Calculated properties

At the PBEsol + Landauer transport level, Sn at the Σ5 [001] symmetric tilt grain boundary with (210) boundary plane in fcc Ir (substituting for Ir, 3.03 solute atoms per nm²) (remark: the same calculation in r2SCAN missed its lab check on pure metals' clean boundaries; may not be converged) shows a ΔRA relative to the clean boundary of 0.169 fΩ m², an areal resistance of 0.617 fΩ m², a mean electron reflectivity of 56.0 % and a G/A (Landauer) of 0.9079 ×10¹⁵ S/m².
According to r2SCAN, HfO2:Mg (Pca2₁, 3.12% cation-site substitution, 1.56% of O sites vacant for charge balance) ((001) film at -3% biaxial strain, one quasi-random Hf31MgO63 cell, uniform polarization reversal through the tetragonal structure) (remark: not checked against measurements) has a polarisation switching barrier of 75.5 meV per formula unit, a reaction energy of polarization switching, E_final − E_initial, without dopant rearrangement of 13.1 meV per formula unit and a Ps = ΔP/2 along the c axis of 57.7 μC/cm².
At the transition-state theory on HSE06-D3(BJ)//r2SCAN+rVV10 level, the etch step (*Si)2(*SiF)GeF + HF(g) → (*Si)(*SiF)GeF2 + *SiH (HF breaking the Ge-Si back bond) on Si0.5Ge0.5(100)-(2×1) with one F per dimer atom (at a site where one Ge atom starts bonded to F at 1.74, Si at 2.40, Si at 2.41, Si at 2.46 Å, 1.22 nm² cell) (remark: r2SCAN+rVV10 missed its lab check on barriers; one random arrangement of the alloy) shows a log10 of the rate in s⁻¹ at which a free site reacts over the barrier with the gas at 1 Torr, 25 °C of -20.9, a log10 of the rate in s⁻¹ at which a free site reacts over the barrier with the gas at 1 Torr, 250 °C of -10.7, a log10 of the rate in s⁻¹ at which a free site reacts over the barrier with the gas at 1 Torr, 600 °C of -5.1, a log10 of the surface reaction rate constant in s⁻¹ at 25 °C, from the adsorbed state of -18.1, a log10 of the surface reaction rate constant in s⁻¹ at 250 °C, from the adsorbed state of -4.9 and a log10 of the surface reaction rate constant in s⁻¹ at 600 °C, from the adsorbed state of 2.1.
At the optB88-vdW//rev-vdW-DF2 level, the reaction MoO2Cl2* → MoOCl2* + O* on Si-terminated tetragonal MoSi2(112) (remark: this method puts whole depositions too far uphill) shows a surface reaction energy ΔE, each adsorbate in its own cell of -0.37 eV.